Simulation summary

Crystal; System; Theory; Remark; Result
amorphous In-Ga-Zn oxide (In:Ga:Zn = 3:1:2); "O atom (bonded to 2 In and 1 Zn; to 2 In and 2 Zn without the defect; 3.07 Å from the defect) at an O vacancy holding one H (charge +1; as H on metal; the missing O was bonded to 3 In and 1 Zn; nearest metals Zn at 1.7 Å, In at 2.2 Å, In at 2.5 Å, In at 2.6 Å and In at 3.4 Å)"; LAK on r2SCAN geometries; "such values missed their lab check; a learned potential made the glass; includes a lasting rearrangement of the glass"; ¹⁷O quadrupole coupling constant (C_Q) 4.54 MHz
amorphous In-Zn oxide (In:Zn = 1:3); "O atom (bonded to 1 In and 3 Zn; 3.61 Å from the defect) at an O vacancy holding two H (charge +2; as one H on metal and a hydroxyl; the missing O was bonded to 1 In and 3 Zn; nearest metals Zn at 1.9 Å, Zn at 1.9 Å, In at 2.4 Å, Zn at 2.5 Å and Zn at 3.0 Å)"; DFT (r2SCAN); "such values missed their lab check; a learned potential made the glass"; "¹⁷O quadrupole coupling constant (C_Q) -1.78 MHz; EFG asymmetry parameter η 0.85"
amorphous InGaZnO₄; "O atom (bonded to 2 In and 1 Ga; 3.33 Å from the defect) at interstitial H (charge -1; as H on metal; nearest metals Zn at 1.6 Å, Zn at 1.7 Å, In at 3.2 Å, In at 3.2 Å and Ga at 3.3 Å)"; HSE06 on r2SCAN geometries; "such values missed their lab check; a learned potential made the glass; usually not the lowest form at this charge"; ¹⁷O quadrupole coupling constant (C_Q) 4.69 MHz
amorphous Ga₂O₃; O atom (bonded to 4 Ga at 1.94 to 2.06 Å), quenched structure 2, no defects; DFT (r2SCAN); "such values missed their lab check; a learned potential made the glass"; "¹⁷O quadrupole coupling constant (C_Q) -1.97 MHz; EFG asymmetry parameter η 0.81"